compound, symmetry, case, method, result
(11-20)-oriented CuIr4RuW2 surface, P3m1, 5.5 Å film, DFT-r2SCAN, vacuum work function 4.70 eV
Mg3YSc3, P63/m, "(0001) surface, 5.2 Å film", DFT-HSE06, theoretical E_gap 0.00 eV
HfMgN2, I41/amd, "calcium dopant on a magnesium site (Ca_Mg), 25% Ca", DFT-HSE06, theoretical max. energy gap near EF 1.547 eV; theoretical energy separation between the highest filled and lowest empty states 1.547 eV
V7Co6, R-3m, "(10-11) surface, 4.0 Å film", r2SCAN+rVV10, theoretical E_gap 0.00 eV